At the RPBE//rev-vdW-DF2 level, MoO2Br2 adsorbed on the Si-terminated Mo3Si(110) surface pre-covered by 5.9 I nm⁻² (lateral cell area: 1.35 nm²) (remark: the same calculation in rev-vdW-DF2 missed its lab check on clean surfaces; the layer rearranges into a higher form than its reference, and a lower one may exist) shows a ΔE_ads (negative for stable adsorption) of 1.77 eV.